Simulation summary

compound; symmetry; functional; K_0 [GPa]
InAt; Fm-3m; LDA; 21
orthorhombic Mg1 Se3 Te1 Zn3; #38; PBEsol; 56